Calculated properties

DFT-r2SCAN predicts that the (001) surface of Ca2Au2InAl3 (space group Cm) (ending in half a plane of Al over In) has a vacuum work function of 4.21 eV.
DFT-r2SCAN gives the Nb$_2$Rh$_2$GaSb(001) surface (space group I-42d) (terminated by a half-occupied layer of Rh over Nb$_2$GaSb) a vacuum work function of 3.96 eV.
DFT-r2SCAN predicts that the LaAg$_3$Al$_2$(10-10) surface (space group P6/mmm) (terminated by LaAg over Al) has a vacuum work function of 2.95 eV.
DFT-r2SCAN gives the Y$_2$PtS(021) surface (space group Cmcm) (terminated by Y over Pt) a vacuum work function of 3.69 eV.
DFT-r2SCAN predicts that the NdRhSi$_3$(100) surface (space group I4mm) (terminated by NdRhSi$_3$ over NdRhSi$_3$) has a vacuum work function of 3.99 eV.
DFT-r2SCAN gives the LaIrGe$_3$(100) surface (space group I4mm) (terminated by LaIrGe$_3$ over LaIrGe$_3$) a vacuum work function of 4.11 eV.
DFT-r2SCAN predicts that the δ-Ni$_2$Al$_3$(0001) surface (terminated by Al over Ni) has a vacuum work function of 4.39 eV.
DFT-r2SCAN predicts that the C14 ZrOs$_2$(0001) surface (terminated by a half-occupied layer of Zr over Os) has a vacuum work function of 3.89 eV.